compound & space group & method & bulk modulus [GPa] \\
\hline
SrPtCd & Pnma & r2SCAN meta-GGA & 67 \\